Calculated properties

r2SCAN-D4//ωB97X-D3(BJ) gives the gas-phase dissociative electron attachment e⁻ + RuMe2 → RuMe⁻ + CH3 (remark: not checked against measurements) a thermochemical threshold E_th(0 K) of 1.53 eV.